Calculated properties

Ni4MgSb [F-43m] / PBEsol / lowest optical phonon at the zone centre (negative if imaginary) 30.09 cm⁻¹
YCsS2 [R-3m] / SevenNet-0+D3(BJ) (machine-learned potential) / lowest optical phonon at the zone centre (negative if imaginary) 61.03 cm⁻¹
MoTa3As4 [C2] / PBEsol / lowest optical phonon at the zone centre (negative if imaginary) 104.0 cm⁻¹
SrZrF6 [P312] / PBEsol / lowest optical phonon at the zone centre (negative if imaginary) 58.72 cm⁻¹ / mean electronic relative permittivity 2.075 / long-wavelength refractive index (mean over directions) 1.441 / birefringence (extraordinary less ordinary index) 0.030